Simulation summary

Formula  System  Theory  Remark  Surface stress f along the 6.69 Å cell axis (f > 0 for tension) [N/m]  Surface stress perpendicular to the 6.69 Å cell edge (tensile positive) [N/m]  abs. shear surface stress (along the 6.69 Å cell axis) [N/m]
slab model of the monoclinic HfO2 (-111) surface (P21/c, free-standing, 5 cation layers)  adsorbate-free  r2SCAN+rVV10  not checked against measurements  3.96  2.42  0.09